DFT results

crystal	symmetry	method	result
triclinic C$_{14}$H$_{12}$MnNO$_{3}$	P$\bar{1}$, No. 2	r2SCAN+rVV10	elastic modulus c$_{45}$ 0.7 GPa; elastic modulus c$_{46}$ -1.3 GPa; elastic modulus c$_{56}$ -0.3 GPa
orthorhombic ScNb$_{3}$C$_{4}$	Cmmm, No. 65	r²SCAN	elastic modulus c$_{44}$ 185 GPa; elastic modulus c$_{55}$ 238 GPa; elastic modulus c$_{66}$ 184 GPa
cubic Sr$_{6}$Sb$_{2}$ON	Fm$\bar{3}$m, No. 225	r2SCAN+rVV10	elastic modulus c$_{11}$ 98.2 GPa; elastic modulus c$_{12}$ 29.6 GPa; elastic modulus c$_{44}$ 39.1 GPa
hexagonal Mg$_{3}$Ir$_{3}$Ga$_{2}$B	P$\bar{6}$2m, No. 189	r²SCAN	elastic modulus c$_{11}$ 273 GPa; elastic modulus c$_{12}$ 113 GPa; elastic modulus c$_{13}$ 112 GPa; elastic modulus c$_{33}$ 178 GPa; elastic modulus c$_{44}$ 71.7 GPa
monoclinic BaTbAgS$_{3}$	C2/m, No. 12	r2SCAN+rVV10	elastic modulus c$_{11}$ 108 GPa; elastic modulus c$_{12}$ 36.3 GPa; elastic modulus c$_{13}$ 41.5 GPa; elastic modulus c$_{22}$ 113 GPa; elastic modulus c$_{23}$ 49.2 GPa; elastic modulus c$_{33}$ 103 GPa
orthorhombic Ca$_{2}$NiPtZn	Imm2, No. 44	r²SCAN	elastic modulus c$_{44}$ 26.2 GPa; elastic modulus c$_{55}$ 46.4 GPa; elastic modulus c$_{66}$ 30.1 GPa
monoclinic lanthanum(III) molybdate	C2/c, No. 15	r²SCAN	elastic modulus c$_{46}$ 0.8 GPa
monoclinic In$_{4}$SnS$_{7}$	Pc, No. 7	r2SCAN+rVV10	elastic modulus c$_{11}$ 61.3 GPa; elastic modulus c$_{12}$ 17.8 GPa; elastic modulus c$_{13}$ 13.0 GPa; elastic modulus c$_{22}$ 43.7 GPa; elastic modulus c$_{23}$ 12.3 GPa; elastic modulus c$_{33}$ 49.1 GPa
CuAuSe2S2	P21/m	r²SCAN	elastic modulus c$_{44}$ 30.2 GPa; elastic modulus c$_{55}$ 24.0 GPa; elastic modulus c$_{66}$ 26.2 GPa; elastic modulus c$_{15}$ 0.2 GPa; elastic modulus c$_{25}$ 0.9 GPa; elastic modulus c$_{35}$ 14.5 GPa
ScMn2BC	Cmcm	r²SCAN	elastic modulus c$_{44}$ 99.7 GPa; elastic modulus c$_{55}$ 155 GPa; elastic modulus c$_{66}$ 98.5 GPa
Mn4GeAs3	Pmm2	r²SCAN	elastic modulus c$_{44}$ 65.7 GPa; elastic modulus c$_{55}$ 34.1 GPa; elastic modulus c$_{66}$ 65.5 GPa
orthorhombic MgZnGeO$_{4}$	Imma, No. 74	r²SCAN	elastic modulus c$_{44}$ 109 GPa; elastic modulus c$_{55}$ 109 GPa; elastic modulus c$_{66}$ 70.5 GPa
monoclinic Zr$_{2}$FeSi$_{2}$	C2/m, No. 12	r²SCAN	elastic modulus c$_{11}$ 256 GPa; elastic modulus c$_{12}$ 125 GPa; elastic modulus c$_{13}$ 46.8 GPa; elastic modulus c$_{22}$ 240 GPa; elastic modulus c$_{23}$ 93.2 GPa; elastic modulus c$_{33}$ 294 GPa
Cs3Nb2S11	P21/c	r2SCAN+rVV10	elastic modulus c$_{46}$ -1.6 GPa
tetragonal CaCoRuSi$_{2}$	I$\bar{4}$m2, No. 119	r²SCAN	elastic modulus c$_{11}$ 234 GPa; elastic modulus c$_{12}$ 91.0 GPa; elastic modulus c$_{13}$ 75.4 GPa; elastic modulus c$_{33}$ 162 GPa; elastic modulus c$_{44}$ 75.2 GPa; elastic modulus c$_{66}$ 110 GPa
triclinic NdCuW$_{2}$O$_{8}$	P$\bar{1}$, No. 2	r²SCAN	elastic modulus c$_{11}$ 151 GPa; elastic modulus c$_{12}$ 81.9 GPa; elastic modulus c$_{13}$ 49.7 GPa; elastic modulus c$_{22}$ 227 GPa; elastic modulus c$_{23}$ 81.5 GPa; elastic modulus c$_{33}$ 108 GPa
orthorhombic Sr$_{2}$ZnZrS$_{5}$	Cmc2$_{1}$, No. 36	r²SCAN	elastic modulus c$_{44}$ 27.6 GPa; elastic modulus c$_{55}$ 35.7 GPa; elastic modulus c$_{66}$ 34.8 GPa
orthorhombic MgCoIn$_{2}$	Cmcm, No. 63	r²SCAN	elastic modulus c$_{11}$ 69.0 GPa; elastic modulus c$_{12}$ 58.9 GPa; elastic modulus c$_{13}$ 52.6 GPa; elastic modulus c$_{22}$ 118 GPa; elastic modulus c$_{23}$ 49.0 GPa; elastic modulus c$_{33}$ 111 GPa
orthorhombic ruthenium tetraboride	Pmmn, No. 59	r²SCAN	elastic modulus c$_{44}$ 341 GPa; elastic modulus c$_{55}$ 125 GPa; elastic modulus c$_{66}$ 175 GPa
Ca3Zn4	Immm	r²SCAN	elastic modulus c$_{11}$ 37.6 GPa; elastic modulus c$_{12}$ 34.6 GPa; elastic modulus c$_{13}$ 27.5 GPa; elastic modulus c$_{22}$ 56.4 GPa; elastic modulus c$_{23}$ 40.7 GPa; elastic modulus c$_{33}$ 51.7 GPa
tetragonal Cr$_{2}$Ni$_{9}$Al	P4/mmm, No. 123	r²SCAN	elastic modulus c$_{11}$ 272 GPa; elastic modulus c$_{12}$ 158 GPa; elastic modulus c$_{13}$ 153 GPa; elastic modulus c$_{33}$ 270 GPa; elastic modulus c$_{44}$ 146 GPa; elastic modulus c$_{66}$ 149 GPa
orthorhombic Ca$_{6}$ZnIn$_{5}$	Cmmm, No. 65	r²SCAN	elastic modulus c$_{11}$ 80.0 GPa; elastic modulus c$_{12}$ 2.6 GPa; elastic modulus c$_{13}$ 30.1 GPa; elastic modulus c$_{22}$ 80.8 GPa; elastic modulus c$_{23}$ 29.3 GPa; elastic modulus c$_{33}$ 53.8 GPa
monoclinic BiAm$_{3}$O$_{3}$	C2/m, No. 12	r²SCAN	elastic modulus c$_{44}$ 35.9 GPa; elastic modulus c$_{55}$ 39.7 GPa; elastic modulus c$_{66}$ 35.1 GPa; elastic modulus c$_{15}$ 10.5 GPa; elastic modulus c$_{25}$ 2.1 GPa; elastic modulus c$_{35}$ -7.3 GPa
wurtz-stannite AgCd2GaSe4	Pmn21	r2SCAN+rVV10	elastic modulus c$_{11}$ 76.8 GPa; elastic modulus c$_{12}$ 48.0 GPa; elastic modulus c$_{13}$ 41.6 GPa; elastic modulus c$_{22}$ 76.8 GPa; elastic modulus c$_{23}$ 41.9 GPa; elastic modulus c$_{33}$ 91.1 GPa